DFT results

AlN(10-10), with one F on each top Al and one H on each top N, after adsorbing 4.3 HF per nm², reaction HF(g) → HF(surface, split or whole), 0.93 nm² cell by RPBE//r2SCAN+rVV10 (remark: not checked against measurements; a rebuilt layer, which a real surface needn't reach) -> mean energy of reaction for building up this coverage from zero -0.78 eV, average ΔE of reaction over the coverage range from 2.2 per nm² to the present coverage -0.88 eV
initially clean (0001) facet of α-phase Al2O3 with HF adsorbed to a surface density of 10.2 × 10¹⁴ molecules/cm², reaction HF(g) → HF(surface, split or whole), 1.37 nm² cell by HSE06//r2SCAN+rVV10 (remark: not checked against measurements; a rebuilt layer, which a real surface needn't reach) -> mean energy of reaction for building up this coverage from zero -1.68 eV, average ΔE of reaction over the coverage range from 7.3 per nm² to the present coverage -1.26 eV
Cl-covered Ir(111) at a coverage of 7.9 Cl atoms/nm², starting from the clean surface, reaction 1/2 Cl2(g) → Cl(surface), 0.76 nm² cell by rev-vdW-DF2//r2SCAN+rVV10 (remark: r2SCAN+rVV10 missed its lab check) -> mean energy of reaction for building up this coverage from zero -1.62 eV, average ΔE of reaction over the coverage range from 5.2 per nm² to the present coverage -1.52 eV
F-covered Mo(100) at a coverage of 2.5 F atoms/nm², starting from the clean surface, reaction F(g) → F(surface), 0.79 nm² cell by RPBE//r2SCAN+rVV10 (remark: r2SCAN+rVV10 missed its lab check; a rebuilt layer, which a real surface needn't reach; r2SCAN+rVV10's magnetism here may be an artefact) -> mean energy of reaction for building up this coverage from zero -4.98 eV
initially bare Al(110), after adsorbing 8.9 Cl per nm², reaction 1/2 Cl2(g) → Cl(surface), 0.90 nm² cell by rev-vdW-DF2//r2SCAN+rVV10 (remark: r2SCAN+rVV10 missed its lab check; a rebuilt layer, which a real surface needn't reach) -> mean energy of reaction for building up this coverage from zero -2.30 eV, average ΔE of reaction over the coverage range from 6.7 per nm² to the present coverage -2.32 eV
rearranged form of amorphous Si3N4 with NH2 and NH, after replacing 2.6 NH2 per nm² by Cl, reaction NH2(surface) + HCl(g) → Cl(surface) + NH3(g), 1.16 nm² cell by RPBE//r2SCAN+rVV10 (remark: not checked against measurements; its edge-sharing tetrahedra may be unusually reactive; one patch of a glass that a learned potential made) -> mean energy of reaction for building up this coverage from zero -0.45 eV, average ΔE of reaction over the coverage range from 1.7 per nm² to the present coverage -0.33 eV
Si(111), with one H on each top Si atom, after replacing 7.8 H per nm² by I, reaction H(surface) + 1/2 I2(g) → I(surface) + 1/2 H2(g), 1.15 nm² cell by rev-vdW-DF2//r2SCAN+rVV10 (remark: r2SCAN+rVV10 missed its lab check on metals) -> mean energy of reaction for building up this coverage from zero -0.68 eV
rearranged configuration of F-bearing a-SiO2 after F-for-O substitution (0.7 O nm⁻², 2 F per O), reaction O(surface) + 2 HF(g) → 2 F(surface) + H2O(g), 1.45 nm² cell by r2SCAN+rVV10 (remark: not checked against measurements; one patch of a glass that a learned potential made) -> mean energy of reaction for building up this coverage from zero -1.36 eV
initially bare wurtzite ZnO(10-10) with 1.5 O/nm² each replaced by 2 Br, reaction O(surface) + Br2(g) → 2 Br(surface) + 1/2 O2(g), 1.34 nm² cell by HSE06//r2SCAN+rVV10 (remark: not checked against measurements) -> mean energy of reaction for building up this coverage from zero -0.99 eV
initially bare Si0.5Ge0.5(100), with buckled dimers (p(2×2)), after adsorbing 1.6 F per nm², reaction F(g) → F(surface), 1.23 nm² cell by rev-vdW-DF2//r2SCAN+rVV10 (remark: r2SCAN+rVV10 missed its lab check on metals; one random arrangement of the alloy) -> mean energy of reaction for building up this coverage from zero -5.51 eV
initially clean monoclinic HfO2(-111) with 5.3 O atoms per nm² replaced by S, reaction O(surface) + 1/2 S2(g) → S(surface) + 1/2 O2(g), 1.31 nm² cell by HSE06//r2SCAN+rVV10 (remark: not checked against measurements) -> mean energy of reaction for building up this coverage from zero 1.78 eV
HF-treated TiO2 anatase (101) (bare before treatment, 1.7 HF/nm² adsorbed), reaction HF(g) → HF(surface, split or whole), 1.16 nm² cell by HSE06//r2SCAN+rVV10 (remark: not checked against measurements) -> mean energy of reaction for building up this coverage from zero -1.13 eV, average ΔE of reaction over the coverage range from 0.9 per nm² to the present coverage -1.29 eV
O-covered Cu(111) at a coverage of 18.2 O atoms/nm², starting from the clean surface, reaction H2O(g) → O(surface) + H2(g), 0.66 nm² cell by r2SCAN+rVV10 (remark: this method missed its lab check; a rebuilt layer, which a real surface needn't reach; r2SCAN+rVV10's magnetism here may be an artefact) -> mean energy of reaction for building up this coverage from zero 0.94 eV
In2O3(111) (bixbyite, initially clean) + 4.5 H(ads) per nm², reaction 1/2 H2(g) → H(surface), 1.78 nm² cell by HSE06//r2SCAN+rVV10 (remark: not checked against measurements; a rebuilt layer, which a real surface needn't reach; electrons probably enter the slab's conduction band, so it's sensitive to the cell and method; its electronic state is in doubt) -> mean energy of reaction for building up this coverage from zero -0.37 eV, average ΔE of reaction over the coverage range from 2.3 per nm² to the present coverage -0.19 eV
initially bare Ge(100), with buckled dimers (p(2×2)), after adsorbing 1.6 O per nm², reaction O(g) → O(surface), 1.28 nm² cell by r2SCAN+rVV10 (remark: this method missed its lab check on metals; a rebuilt layer, which a real surface needn't reach) -> mean energy of reaction for building up this coverage from zero -5.42 eV
O-covered Rh(100) at a coverage of 13.9 O atoms/nm², starting from the clean surface, reaction 1/2 O2(g) → O(surface), 1.15 nm² cell by rev-vdW-DF2//r2SCAN+rVV10 (remark: r2SCAN+rVV10 missed its lab check; a rebuilt layer, which a real surface needn't reach) -> mean energy of reaction for building up this coverage from zero -1.67 eV, average ΔE of reaction over the coverage range from 10.5 per nm² to the present coverage -1.23 eV
hydroxylated MgO(111), with 13.1 bridging OH per nm², after adsorbing 6.6 HF per nm², reaction HF(g) → HF(surface, split or whole), 0.92 nm² cell by r2SCAN+rVV10 (remark: not checked against measurements; a rebuilt layer, which a real surface needn't reach) -> mean energy of reaction for building up this coverage from zero -1.49 eV, average ΔE of reaction over the coverage range from 4.4 per nm² to the present coverage -1.36 eV
initially bare Au(100), after adsorbing 11.9 Br per nm², reaction 1/2 Br2(g) → Br(surface), 1.34 nm² cell by rev-vdW-DF2//r2SCAN+rVV10 (remark: r2SCAN+rVV10 missed its lab check; a rebuilt layer, which a real surface needn't reach) -> mean energy of reaction for building up this coverage from zero -0.75 eV, average ΔE of reaction over the coverage range from 8.9 per nm² to the present coverage -0.25 eV
O-covered W(110) at a coverage of 28.3 O atoms/nm², starting from the clean surface, reaction 1/2 O2(g) → O(surface), 0.85 nm² cell by rev-vdW-DF2//r2SCAN+rVV10 (remark: r2SCAN+rVV10 missed its lab check; a rebuilt layer, which a real surface needn't reach) -> mean energy of reaction for building up this coverage from zero -3.38 eV, average ΔE of reaction over the coverage range from 21.2 per nm² to the present coverage -2.99 eV
InP(110) slab, initially bare, with Cl surface coverage of 12.2 atoms per square nanometre, reaction HCl(g) → Cl(surface) + 1/2 H2(g), 1.47 nm² cell by RPBE//r2SCAN+rVV10 (remark: r2SCAN+rVV10 missed its lab check on metals; a rebuilt layer, which a real surface needn't reach) -> mean energy of reaction for building up this coverage from zero -0.33 eV
initially bare amorphous InGaZnO4, after replacing 1.7 O per nm² by 2 F each, reaction O(surface) + F2(g) → 2 F(surface) + 1/2 O2(g), 1.16 nm² cell by r2SCAN+rVV10 (remark: not checked against measurements; one patch of a glass that a learned potential made) -> mean energy of reaction for building up this coverage from zero -5.27 eV
4H-SiC(0001), with one H on each top Si atom, after replacing 9.2 H per nm² by F, reaction H(surface) + HF(g) → F(surface) + H2(g), 0.98 nm² cell by rev-vdW-DF2//r2SCAN+rVV10 (remark: r2SCAN+rVV10 missed its lab check on metals; a rebuilt layer, which a real surface needn't reach; on the hexagonally stacked one of this polytype's two terraces) -> mean energy of reaction for building up this coverage from zero -1.27 eV, average ΔE of reaction over the coverage range from 6.1 per nm² to the present coverage -1.27 eV
Cl-covered Pt(110) at a coverage of 9.2 Cl atoms/nm², starting from the clean surface, reaction Cl(g) → Cl(surface), 0.87 nm² cell by r2SCAN+rVV10 (remark: this method missed its lab check; its electronic state is in doubt; r2SCAN+rVV10's magnetism here may be an artefact) -> mean energy of reaction for building up this coverage from zero -3.04 eV
initially bare rutile-phase SnO2(110) with O replaced by Cl (2 Cl per O) at an areal density of 3.1 O nm⁻², reaction O(surface) + 2 HCl(g) → 2 Cl(surface) + H2O(g), 1.29 nm² cell by RPA@PBEsol//r2SCAN+rVV10 (remark: not checked against measurements; sensitive to the slab's thickness) -> mean energy of reaction for building up this coverage from zero -1.84 eV